VSb3(PO4)4 (space group Pm) / r2SCAN+U / distance to the convex hull 88 meV atom⁻¹ / density 4.11 g cm⁻³ / DFT+SOC formation energy -2.142 eV atom⁻¹